Crystal	Symmetry	System	Theory	Computed bandgap energy [eV]
TiMo2S3Se3	No. 8	ultrathin sheet, 2 layers	r2SCAN+D3(BJ)	0.22
MnCoGe	Cmcm	-	DFT-PBEsol	0.00
Ca2Ag4SnGe3	No. 38	-	DFT-r2SCAN	0.00
O'3-NaNiO2	C2/m	-	DFT (LDA)	0.00
WMoS3Se	Cm	sheet, 1 layer	evGW0@PBEsol	2.62
MnFeSn4	I422	(100) surface, 6.5 Å film	PBEsol+DMFT	0.00
Ti2WCu4Al	No. 11	(010) surface plane, 6.7 Å film	DFT-HSE06	0.00
Co2ZnSn4	No. 166	(10-11) surface plane, 7.2 Å film	DFT-HSE06	0.00